[an optimally tuned hybrid (PBE-based)] CsSO3F (cesium fluorosulfate) (P21/c): optimally tuned αSR = 45.5 %, mean-square spread of the Wannier orbital chosen for optimal tuning = 3.13 Å²
[r²SCAN+rVV10 with HSE06 band edges] Co (0001) on a TiO2 (001) (anatase structure) substrate: φBn = 0.328 eV
[r²SCAN+rVV10 with HSE06 band edges] F-43m GaAs (110)/I4/mmm Ba2ZnN2 (101) heterojunction, coincidence cell 3: valence-band edge of GaAs above that of Ba2ZnN2 = -0.701 eV, conduction-band edge of GaAs above that of Ba2ZnN2 = -0.578 eV
[r²SCAN+rVV10] P-6m2 WC (11-20) covered by P63/mmc TiSe (10-10): work of separation per unit area = 2.90 J m-2, shortest nearest-neighbor distance across the interface = 1.98 Å, contact potential difference Φ(TiSe) − Φ(WC) = -0.822 eV